wurtzite AlN with Gd on 33.3% of the cation sites, (0001) film at +1% biaxial strain, one quasi-random Al32Gd16N48 cell | LDA (remark: the same calculation in r2SCAN+rVV10 missed its lab check) | optical permittivity perpendicular to c: 5.91 | optical permittivity along c: 5.95
InGaZnO4 in the amorphous phase, O atom (bonded to 1 In and 3 Zn; 2.90 Å from the defect) at an O vacancy holding one H (charge -1; as H on metal; the missing O was bonded to 1 In and 3 Zn; nearest metals In at 1.4 Å, Zn at 2.2 Å, Zn at 2.4 Å, Zn at 3.0 Å and In at 3.2 Å) | r2SCAN (remark: not checked against measurements; a learned potential made the glass; metals trap two of the electrons, and in HSE06 such forms are almost never as stable as charge +1; includes a lasting rearrangement of the glass; without the cell's charged background, about 0.2 eV higher per unit of positive charge; with the core hole its sign may differ) | initial-state O 1s binding-energy shift (relative to its element's mean in the defect-free film): -0.05 eV | initial-state O 1s binding-energy shift (relative to the same atom without the defect): -0.08 eV
Pca2₁ ZrO2 with 6.25% Sm on cation sites, compensated by vacancies on 1.56% of O sites, zero stress, single Zr30Sm2O63 SQS, homogeneous polarization switching via Pbcm, O ions crossing the cation planes | r2SCAN (remark: not checked against measurements) | switching barrier: 138.4 meV per formula unit | energy of the reversed state relative to the start, with the dopants left in place: 3.8 meV per formula unit | spontaneous polarization (half the charge switched along c): 67.6 μC/cm²
AlN in the wurtzite structure with 4.17% C and 4.17% O anion substitution, σ = 0, Al48C2N44O2 supercell | r2SCAN+rVV10 | mean Born effective charge of C (perpendicular to c): -2.54 e | mean Born effective charge of C (along c): -2.72 e
β-Si3N4(0001) with mixed OH/NH termination (6.0 and 6.0 groups per nm², respectively), MoO2Br2 adsorbed, supercell area of 1.50 nm² | r2SCAN+rVV10 (remark: not checked against measurements; the slab has a lower form) | molecular adsorption energy (negative if bound): -0.83 eV
amorphous SiBCN with 8 at.% H (Si28B24N54C8H10 model), reaction Si-N + H2O → Si-OH + H-N of one molecule with one Si-N bond, at one 1.81 Å bond picked for a low product, with the attacked Si bonded to 4 N, and the leaving N to 2 B and 1 Si at angles of 98° and 110° to the bond | PBE0-D3(BJ) on r2SCAN+rVV10 geometries (remark: the glass is a bond-switching model; this glass's gap and easiest reactions may be those of defects; the molecule splits at another bond first) | computed gap of the cell at Γ (in the product): 4.30 eV
hydroxylated anatase TiO2 (001) facet with 4.7 singly coordinated OH groups per nm², C atom (in C4H12N, which has no bond to the surface; bonded to 3 H and C) of reacted BuNH2 (turned into C4H12N (with H from the slab, with no bond to the surface)), adsorbed at a surface density of 0.78 × 10¹⁴ per cm² | HSE06 ΔSCF on r2SCAN+rVV10 geometries (remark: not checked against measurements; the real surface's full reconstruction is left out; other products may be lower) | core-level C 1s binding-energy shift (relative to C bonded to 3 H and C in gaseous BuNH2): -0.16 eV
bare Cu(111), ordered monolayer of the thiol C11H22S (R-SH → RS* + ½ H2, R = undec-10-enyl), 5.21 molecules per nm², 2 per cell | optB88-vdW on rev-vdW-DF2 geometries (remark: this kind of calculation missed its lab check; without the metal adatoms that real thiolates bind; such changes were mostly too negative; noisy by about 0.05 eV) | change in work function on coating: -1.08 eV
reaction Ru(CH3NC(CH3)NCH2)(Me-amd)* → Ru(Me-amd)* + CH3NC(CH3)NCH2* on Al-terminated RuAl(100), Me-amd: N,N'-dimethylacetamidinate | rev-vdW-DF2 (remark: this method puts whole depositions too far uphill) | reaction energy (each species adsorbed separately): 0.49 eV
oxygen vacancy near the a-Al2O3/a-InGaZn4O7 interface, layer: amorphous InGaZn4O7, distance from interface 1: 2.2 Å, bonded atoms: 4 Zn | HISS (remark: one site in one model; the glass itself may hold the carrier; a lower structure may be missing; the same calculation in HSE06 missed its lab check) | transition level above valence band of amorphous InGaZn4O7 (+2/0): 2.55 eV
Mo(110)-(2×1) with 0.5 ML of O in threefold hollow sites, surface Mo atom (bonded to H, O and 10 Mo, and to S of the adsorbate; 1.1 Å below the adsorbate-free surface's top heavy atom) beside reacted H2S (split into SH (on Mo) and H (on Mo)), adsorbed at a surface density of 0.89 × 10¹⁴ per cm² | RPBE ΔSCF on r2SCAN+rVV10 geometries (remark: other products may be lower) | core-level Mo 3d5/2 binding energy (from the Fermi level, calibrated to one measured line): 228.13 eV | core-level Mo 3d5/2 binding-energy shift (relative to the substrate's own line): 0.23 eV
scission of surface-bound RhH(CO) into surface-bound RhH and CO on Rh(111) | harmonic transition-state theory on r2SCAN+rVV10//rev-vdW-DF2 (remark: the same calculation in rev-vdW-DF2 missed its lab check on barriers; the slab's lower magnetic state isn't used) | log10 of the forward rate constant in s⁻¹ (200 °C): 9.5 | log10 of the forward rate constant in s⁻¹ (300 °C): 10.2 | log10 of the forward rate constant in s⁻¹ (400 °C): 10.6 | log10 of the backward rate constant in s⁻¹ (300 °C, per site at unit coverages): 11.4
cleavage of the Hf(SiH3)Cl2–Cl bond in gas-phase Hf(SiH3)Cl3 | B2GP-PLYP-D3(BJ)//ωB97X-D3(BJ) (remark: not checked against measurements) | bond dissociation energy at 0 K: 5.46 eV
free pair of neutral krypton and tellurium atoms, lowest-lying state found, central collision (b = 0), energy in the centre-of-mass frame | scalar-relativistic LDA (remark: not checked against measurements) | distance of closest approach (at 1000 eV): 0.687 Å | distance of closest approach (at 3000 eV): 0.4824 Å
gaseous C6F6, name: hexafluorobenzene | ωB97M-V//ωB97X-D3(BJ) | vertical ionization energy: 10.06 eV | adiabatic ionization energy: 9.68 eV | adiabatic electron affinity: 0.43 eV
gaseous FeBr2(CO)2⁻, quartet, anion of: dibromodicarbonyliron | ωB97X-D3(BJ) | Fe-Br distance (center to ligand): 2.427 Å | Fe-C distance (center to ligand): 1.928 Å | Br-Fe-Br angle: 126 degrees | Br-Fe-C angle: 109 degrees | C-Fe-C angle: 88 degrees
gas-phase dissociation benzotriazole⁻ → C6H4N3⁻ (SMILES c1ccc2c(c1)[N]N=N2) + H | ωB97M-V//ωB97X-D3(BJ) (remark: not checked against measurements; more diffuse functions might bind the anion more; the ion is at best metastable; a dipole-bound anion wouldn't show in this basis) | dissociation energy at 0 K: 0.85 eV
C2H4 adsorbed on W(110) | detailed balance with unit sticking on r2SCAN+rVV10//rev-vdW-DF2 (remark: the same calculation in rev-vdW-DF2 missed its lab check on binding energies) | log10 of the desorption rate constant in s⁻¹ (200 °C): -6.9 | log10 of the desorption rate constant in s⁻¹ (300 °C): -2.7 | log10 of the desorption rate constant in s⁻¹ (400 °C): 0.2
slab model of the tetragonal HfO2 (112) surface (P42/nmc, free-standing, 8 cation layers), indices based on a 3.6 × 3.6 × 5.2 Å unit cell, +3% in-plane biaxial strain, no adsorbates | r2SCAN+rVV10 (remark: not checked against measurements; the film left that phase as it relaxed, and what it became depends on the search) | mean bond length of O bound to 2 cations (at the surface): 1.98 Å | mean Bader charge of O bound to 2 cations (at the surface): -1.27 e
the reactant complex of the gas-phase reaction MoOCl4 + SiF(OH)(OSiH3)2 → MoO(OSiF(OSiH3)2)Cl3 + HCl, singlet; second reactant: a molecular model of a silanol beside a fluoride; surface modeled: silica | PW6B95-D3(BJ)//ωB97X-D3(BJ) (remark: not checked against measurements) | enthalpy at 298 K relative to the separated reactants: -69.6 kJ/mol
reaction Ru(dmpd)2* + O* → Ru(CH3C(CH2)CHC(CH2)CH2)(dmpd)* + OH* on Ru(10-15), dmpd: 2,4-dimethylpentadienyl | optB88-vdW//rev-vdW-DF2 (remark: the same calculation in rev-vdW-DF2 missed its lab check; a much lower path may exist) | activation barrier from the separately adsorbed reactants: 2.17 eV
gaseous BiF2, name: bismuth difluoride | PBE0-D3(BJ)//ωB97X-D3(BJ) (remark: not checked against measurements) | vertical ionization energy: 8.84 eV | adiabatic ionization energy: 8.74 eV | vertical electron affinity: 1.52 eV
Al3Zr [I4/mmm], randomly placed Al vacancies, D023 structure, 5.8 per 100 lattice sites, or 8% of the Al sites | PBEsol | density of states at the Fermi level: 0.38 states/(eV atom)
amorphous In-Ga-Zn oxide (In:Ga:Zn = 2:1:3), O atom (neighbours Ga at 1.89 Å (which has 5 O), Zn at 1.96 Å (4 O), Zn at 2.02 Å (4 O)), defect-free, quenched sample 1 | r2SCAN ΔSCF (remark: not checked against measurements; a learned potential made the glass) | core-level O 1s binding-energy shift (relative to its element's mean in the defect-free film): 0.16 eV
nitrogen substituted for oxygen at the head-to-tail 90° domain wall on the (011) plane of HfO2 (space group Pca2_1), a twin that exchanges b and c, by the operation (a,c,b), charge -1, defect at (0.25, 0.75, 0.75) of the non-polar parent's cell, 3-fold O site, one defect per 74 Å² of wall | r2SCAN+rVV10 (remark: not checked against measurements; the periodic cell distorts the wall's potential step; uncorrected for its images' field, which can attract the wall) | size of its energy difference between the two domains: 0.000 eV
free pair of neutral potassium and indium atoms, in the lowest electronic state located | scalar-relativistic r2SCAN | highest occupied orbital energy (1.2 Å apart): -3.63 eV | highest occupied orbital energy (1.3 Å apart): -3.51 eV | highest occupied orbital energy (1.4 Å apart): -3.39 eV | highest occupied orbital energy (1.5 Å apart): -3.29 eV | highest occupied orbital energy (1.6 Å apart): -3.19 eV | highest occupied orbital energy (1.8 Å apart): -3.04 eV
monoclinic ZrO2 (P21/c) alloyed with Mg and W at 3.12% and 3.12% of the metal sites, respectively, relaxed lattice parameters and positions (zero stress), one Zr30MgWO64 SQS, no configurational averaging | r2SCAN+rVV10 | mean static permittivity (at fixed strain): 20.3 | lowest principal static permittivity (at fixed strain): 16.4 | middle principal static permittivity (at fixed strain): 21.3 | highest principal static permittivity (at fixed strain): 23.1
gas-phase reaction Al(iPr-amd)I2 → Al(CH3)I2 + CH3CH(CH3)NCNCH(CH3)CH3, iPr-amd: N,N'-diisopropylacetamidinate | PBE0-D3(BJ) (remark: the same calculation in ωB97M-V missed its lab check on main-group barriers; the saddle lies below the separated products; a bond opens before this saddle, over an unknown barrier) | activation enthalpy at 298 K (one step): 250.2 kJ/mol | activation entropy at 298 K and 1 bar (one step): 6 J/(mol K)
gas-phase oxidative addition Pt(CH3)2(cod) + HI → PtH(CH3)2(cod)I, cod: 1,5-cyclooctadiene | transition-state theory with Eckart tunneling on r2SCAN-D4//ωB97X-D3(BJ) (remark: the same calculation in ωB97M-V missed its lab check on rates; may be far slower at low pressure) | log10 of the rate constant in cm³ molecule⁻¹ s⁻¹ (100 °C, high-pressure limit): -19.1 | log10 of the rate constant in cm³ molecule⁻¹ s⁻¹ (200 °C, high-pressure limit): -18.0 | log10 of the rate constant in cm³ molecule⁻¹ s⁻¹ (300 °C, high-pressure limit): -17.3 | log10 of the rate constant in cm³ molecule⁻¹ s⁻¹ (400 °C, high-pressure limit): -16.8
loss of one H atom from adsorbed C2H4 to the surface, forming CH2CH* and H*, on Si-terminated Mo3Si(110) | RPBE//rev-vdW-DF2 (remark: not checked against measurements) | reaction energy (each species adsorbed separately): 0.29 eV
free pair of neutral antimony and tungsten atoms, lowest electronic state found, relative to the separated-atom limit | scalar-relativistic r2SCAN (remark: not checked against measurements) | interaction energy (0.9 Å apart): 457.8 eV | interaction energy (1 Å apart): 291.1 eV
pristine (0001) facet of α-phase Al2O3, Si atom (bonded to 2 H and 2 N, and to O of the surface) of intact adsorbed SiH2(NHtBu)2, adsorbed at a surface density of 0.73 × 10¹⁴ per cm² | r2SCAN ΔSCF on r2SCAN+rVV10 geometries (remark: not checked against measurements; partly dissociated, with a bond stretched by over 18%; a bond of the surface opens) | core-level Si 2p3/2 binding-energy shift (relative to Si bonded to 2 H and 2 N in gaseous SiH2(NHtBu)2): 0.36 eV | initial-state part of the Si 2p3/2 shift (relative to Si bonded to 2 H and 2 N in gaseous SiH2(NHtBu)2): 1.42 eV | final-state (screening) part of the Si 2p3/2 shift (relative to Si bonded to 2 H and 2 N in gaseous SiH2(NHtBu)2): -1.06 eV